Computed values

geikielite (magnesium titanate) in R-3; G0W0@r²SCAN; calculated least direct gap by G0W0, before the exciton 6.01 eV
cubic Ta6Ca4O19 in I23; G0W0@r²SCAN; calculated least direct gap by G0W0, before the exciton 4.78 eV
cubic HoNaCs2Cl6 in Fm-3m; G0W0@r²SCAN (remark: 4f levels left out); calculated least direct gap by G0W0, before the exciton 8.66 eV
tetragonal Ba2S3 in I41md; G0W0@r²SCAN; calculated least direct gap by G0W0, before the exciton 3.37 eV